## InAlGa2S6 (Cm)
HSE results
V/N: 20 Å^3/atom

## FeYSi (P4/nmm)
r²SCAN results
V/N: 18 Å^3/atom

## ZnHgSn2O6 (R3)
SevenNet-l3i5+D3(BJ) (machine-learned potential) results
V/N: 12 Å^3/atom

## Al6Pd4RuCo (I4/mmm)
LDA results
V/N: 13 Å^3/atom